PBE0-D3(BJ)//ωB97X-D3(BJ) run on homogeneous gas-phase protolytic reaction between Nb(CH3)3Cl2 and HI producing Nb(CH3)2Cl2I and CH4 (remark: the same calculation in ωB97M-V missed its lab check on activation energies) finished: singlet TS enthalpy relative to isolated reactants (T = 298 K) = 22.2 kJ/mol
PBE0-D3(BJ)//ωB97X-D3(BJ) run on gas-phase silylation reaction VCl4 + Si2Cl6 → V(SiCl3)Cl3 + SiCl4 (remark: not checked against measurements) finished: enthalpy of activation at 298 K (doublet pathway, from separated reactants) = 205.9 kJ/mol
ωB97M-V//ωB97X-D3(BJ) run on bimolecular gas-phase exchange PtCl2(CO)2 + In(CH3)3 → Pt(CH3)Cl(CO)2 + In(CH3)2Cl (remark: not checked against measurements) finished: singlet TS enthalpy relative to isolated reactants (T = 298 K) = 22.5 kJ/mol
r2SCAN-D4//ωB97X-D3(BJ) run on gas-phase reaction of In(CH3)3 with CH3CH(CH3)OH to form In(CH3CH(CH3)O)(CH3)2 by proton transfer and CH4 elimination (remark: the same calculation in ωB97M-V missed its lab check on activation energies) finished: singlet TS enthalpy relative to isolated reactants (T = 298 K) = 9.6 kJ/mol
ωB97M-V//ωB97X-D3(BJ) run on homogeneous gas-phase protolytic reaction between NbHF4 and H2 producing NbH2F3 and HF (remark: this method missed its lab check on activation energies; the saddle lies below the separated products) finished: singlet TS enthalpy relative to isolated reactants (T = 298 K) = 146.3 kJ/mol
PBE0-D3(BJ)//ωB97X-D3(BJ) run on homogeneous gas-phase protolytic reaction between Ga(C2H5)2(OH) and H2O producing Ga(C2H5)(OH)2 and C2H6 (remark: the same calculation in ωB97M-V missed its lab check on activation energies) finished: singlet TS enthalpy relative to isolated reactants (T = 298 K) = 43.3 kJ/mol
ωB97M-V//ωB97X-D3(BJ) run on homogeneous gas-phase protolytic reaction between SiCl2(OCH3)2 and CH3OH producing SiCl(OCH3)3 and HCl (remark: this method missed its lab check on activation energies; part of the path wasn't followed, so the barrier may be higher) finished: singlet TS enthalpy relative to isolated reactants (T = 298 K) = 55.6 kJ/mol
CCSD(T)//ωB97X-D3(BJ) run on homogeneous gas-phase protolytic reaction between MoCl5 and HBr producing MoBrCl4 and HCl (remark: the same calculation in ωB97M-V missed its lab check on activation energies; its basis overbinds saddles with such heavy atoms, so the barrier is probably too low) finished: enthalpy of activation at 298 K (doublet pathway, from separated reactants) = 16.2 kJ/mol
r2SCAN-D4//ωB97X-D3(BJ) run on homogeneous gas-phase protolytic reaction between YCl3 and HCOOH producing Y(HCOO)Cl2 and HCl (remark: the same calculation in ωB97M-V missed its lab check on activation energies; the saddle lies below the separated products) finished: singlet TS enthalpy relative to isolated reactants (T = 298 K) = -87.9 kJ/mol
PBE0-D3(BJ)//ωB97X-D3(BJ) run on gas-phase protolysis Co(EtCp)2 + HCOOH → Co(EtCp)(HCOO) + EtCpH, EtCpH: 1-ethylcyclopentadiene (remark: the same calculation in ωB97M-V missed its lab check on activation energies) finished: H(TS) − H(separated reactants) at 298 K on the quartet path = 33.0 kJ/mol
CCSD(T)//ωB97X-D3(BJ) run on homogeneous gas-phase protolytic reaction between NbHCl4 and H2 producing NbH2Cl3 and HCl (remark: the same calculation in ωB97M-V missed its lab check on activation energies; its basis overbinds saddles with such heavy atoms, so the barrier is probably too low) finished: singlet TS enthalpy relative to isolated reactants (T = 298 K) = 124.4 kJ/mol
ωB97M-V//ωB97X-D3(BJ) run on gas-phase abstraction Pt(CH3)2(cod) + Br → Pt(CH2)(CH3)(cod) + HBr, cod: 1,5-cyclooctadiene (remark: this method missed its lab check on activation energies; the saddle lies below the separated products) finished: enthalpy of activation at 298 K (doublet pathway, from separated reactants) = 15.1 kJ/mol
ωB97M-V//ωB97X-D3(BJ) run on oxidative addition Ir(acac)(cod)(g) + SiH2Cl2(g) → IrH(SiHCl2)(acac)(cod)(g), acac: acetylacetonate, cod: 1,5-cyclooctadiene (remark: this method missed its lab check on activation energies) finished: singlet TS enthalpy relative to isolated reactants (T = 298 K) = 2.5 kJ/mol
PBE0-D3(BJ)//ωB97X-D3(BJ) run on gas-phase protolysis TiCpCl3 + HCl → TiCl4 + CpH (remark: the same calculation in ωB97M-V missed its lab check on activation energies) finished: singlet TS enthalpy relative to isolated reactants (T = 298 K) = 128.3 kJ/mol
r2SCAN-D4//ωB97X-D3(BJ) run on the gas-phase abstraction Sc(N(CH3)2)3 + CH3 → Sc(CH3NCH2)(N(CH3)2)2 + CH4 (remark: the same calculation in ωB97M-V missed its lab check on activation energies) finished: enthalpy of activation at 298 K (doublet pathway, from separated reactants) = -20.6 kJ/mol
PBE0-D3(BJ)//ωB97X-D3(BJ) run on homogeneous gas-phase protolytic reaction between SiHCl3 and (CH3)3CNH2 producing SiHCl2NHC(CH3)3 and HCl (remark: the same calculation in ωB97M-V missed its lab check on activation energies) finished: singlet TS enthalpy relative to isolated reactants (T = 298 K) = 19.8 kJ/mol
PW6B95-D3(BJ)//ωB97X-D3(BJ) run on bimolecular gas-phase exchange MoBr4 + SiCl4 → MoBr3Cl + SiBrCl3 (remark: not checked against measurements; a lower saddle may exist) finished: activation enthalpy at 298 K relative to the separated reactants on the triplet surface = 100.9 kJ/mol
ωB97M-V//ωB97X-D3(BJ) run on gas-phase reaction HfCpCl3 + Si(OCH3)(OSiH3)3 → Hf(CH3O)Cl3 + Si(OSiH3)3(cyclo[CHCHCHCHCH]), second reactant: a molecular model of a methoxy group; surface modeled: silica (remark: not checked against measurements; another of the model's groups binds in the highest saddle, which may lie too low) finished: singlet TS enthalpy relative to isolated reactants (T = 298 K) = 111.6 kJ/mol
CCSD(T)//ωB97X-D3(BJ) run on gas-phase Si(CH3)3(N(CH3)2) + PH3 ⟶ CH3N(CH3)Si(CH3)2PH2 + CH4 (remark: the same calculation in ωB97M-V missed its lab check on activation energies) finished: singlet TS enthalpy relative to isolated reactants (T = 298 K) = 267.7 kJ/mol
ωB97M-V//ωB97X-D3(BJ) run on the gas-phase oxidative addition Co(CO)3 + CH4 → CoH(CH3)(CO)3 (remark: this method missed its lab check on activation energies) finished: enthalpy of activation at 298 K (doublet pathway, from separated reactants) = 84.5 kJ/mol
ωB97M-V//ωB97X-D3(BJ) run on gas-phase insertion Ni(tmeda)Cl2 + SiF2 → Ni(SiClF2)(tmeda)Cl, tmeda: tetramethylethylenediamine (remark: this method missed its lab check on activation energies; spin-contaminated) finished: singlet TS enthalpy relative to isolated reactants (T = 298 K) = 31.1 kJ/mol
PBE0-D3(BJ)//ωB97X-D3(BJ) run on gas-phase abstraction Rh(EtCp)(cod) + H → Rh(cyclo[C(CHCH3)CHCHCHCH])(cod) + H2, cod: 1,5-cyclooctadiene (remark: the same calculation in ωB97M-V missed its lab check on activation energies) finished: enthalpy of activation at 298 K (doublet pathway, from separated reactants) = 0.4 kJ/mol
PBE0-D3(BJ)//ωB97X-D3(BJ) run on gas-phase EtCp protonolysis (EtCp)Rh(CO)2 + HCOOH → Rh(HCOO)(CO)2 + EtCpH, EtCpH: 1-ethylcyclopentadiene (remark: the same calculation in ωB97M-V missed its lab check on activation energies; part of the path wasn't followed, so the barrier may be higher) finished: singlet TS enthalpy relative to isolated reactants (T = 298 K) = 80.9 kJ/mol
PBE0-D3(BJ)//ωB97X-D3(BJ) run on bimolecular gas-phase exchange SiF4 + BBr3 → SiBrF3 + BBr2F (remark: not checked against measurements) finished: singlet TS enthalpy relative to isolated reactants (T = 298 K) = 109.2 kJ/mol
CCSD(T)//ωB97X-D3(BJ) run on bimolecular gas-phase exchange SnH3Cl + SiH4 → SnH4 + SiH3Cl (remark: not checked against measurements; its basis overbinds saddles with such heavy atoms, so the barrier is probably too low) finished: singlet TS enthalpy relative to isolated reactants (T = 298 K) = 159.0 kJ/mol
r2SCAN-D4//ωB97X-D3(BJ) run on the gas-phase protolysis Ti(CH3)Cl3 + CH3CH(CH3)OH → Ti(CH3CH(CH3)O)Cl3 + CH4 (remark: the same calculation in ωB97M-V missed its lab check on activation energies) finished: singlet TS enthalpy relative to isolated reactants (T = 298 K) = 8.0 kJ/mol
PBE0-D3(BJ)//ωB97X-D3(BJ) run on the gas-phase oxygen transfer Cu(hfac) + N2O → CuO(hfac) + N2, hfac: hexafluoroacetylacetonate (remark: the same calculation in ωB97M-V missed its lab check on activation energies; spin-contaminated; part of the path wasn't followed, so the barrier may be higher; a far lower saddle may exist) finished: singlet TS enthalpy relative to isolated reactants (T = 298 K) = 85.1 kJ/mol
CCSD(T)//ωB97X-D3(BJ) (ωB97X-V for some structures) run on gas-phase silylation reaction MoOF4 + SiH2Cl2 → MoO(SiHCl2)F3 + HF (remark: not checked against measurements; its basis overbinds saddles with such heavy atoms, so the barrier is probably too low) finished: singlet TS enthalpy relative to isolated reactants (T = 298 K) = 193.0 kJ/mol
ωB97M-V//ωB97X-D3(BJ) run on the gas-phase silylation Ti(CH3)Cl3 + SiHCl3 → Ti(SiCl3)Cl3 + CH4 (remark: not checked against measurements) finished: singlet TS enthalpy relative to isolated reactants (T = 298 K) = 126.5 kJ/mol
PBE0-D3(BJ)//ωB97X-D3(BJ) run on gas-phase protolysis Rh(C2H4)2Cp + CH3C(O)OH → Rh(CH3C(O)O)(C2H4)2 + CpH (remark: the same calculation in ωB97M-V missed its lab check on activation energies; part of the path wasn't followed, so the barrier may be higher) finished: singlet TS enthalpy relative to isolated reactants (T = 298 K) = 99.6 kJ/mol
r2SCAN-D4//ωB97X-D3(BJ) run on the gas-phase protolysis CrO2Cl2 + HI → CrO2ClI + HCl (remark: the same calculation in ωB97M-V missed its lab check on activation energies) finished: singlet TS enthalpy relative to isolated reactants (T = 298 K) = 62.1 kJ/mol
PW6B95-D3(BJ)//ωB97X-D3(BJ) run on the gas-phase protolysis Si(CH3)3(OH) + H2O → Si(CH3)2(OH)2 + CH4 (remark: the same calculation in ωB97M-V missed its lab check on activation energies) finished: singlet TS enthalpy relative to isolated reactants (T = 298 K) = 174.6 kJ/mol